Computed values

OsAl (space group Pm-3m, #221)
functional: PBE
atomic volume: 14 Å³/atom

Mn₂O₃(OH) (space group P2₁/m, #11)
functional: r2SCAN+U
ρ: 4.65 g/cc
decomposition energy (negative if stable): 8 meV per atom